ωB97M-V/C-PCM//B3LYP-D4 predicts that the aqueous cleavage of the Ge-Si bond of Ge(OSiH3)2(SiH3)-SiH3 (a cluster model of SiGe under its native oxide) by water (3 further explicit waters, in pure water, direct path with no adduct) (remark: this method missed its lab check; ωB97M-V's barriers for Ge and SiGe are far above those from measured etch rates) has a Gibbs energy barrier at 25 °C (largest rise from the reactants or any minimum reached first) of 171.1 kJ/mol and a log10 of the Eyring rate per bond in s⁻¹ (25 °C, in pure water) of -17.2.